Simulation summary

Ga2LuScO6 [Cm, #8] by GGA-PBEsol → average volume per atom 11.7 Å³ per atom
W2Co5Mo [Cmmm, #65] by GGA-PBEsol (remark: doubtful: the cell and its end members may not have kept one structure) → enthalpy of mixing ΔH_mix from the P2/m end members WMo3 and WCo3 -3.382 meV/atom
NiAs-type chromium monotelluride [P63/mmc, #194], Br_{Te}, 16.7% Br-doped by GGA-PBEsol → mean density of states in a window of roughly ±0.4 eV centred on EF 0.648 states/eV per atom, spin polarisation of the electronic states near the Fermi level 36.15 %, total spin magnetic moment of the cell 22.46 μB, maximum site-projected spin moment 3.427 μB
Fe2Co2PtNi7 [Pmm2, #25], Cu_{Ni} (site 4 of 7), 14.3% Cu-doped by r²SCAN → mean density of states in a window of roughly ±0.4 eV centred on EF 0.717 states/eV per atom, spin polarisation of the electronic states near the Fermi level -58.27 %, total spin magnetic moment of the cell 14.55 μB, maximum site-projected spin moment 3.114 μB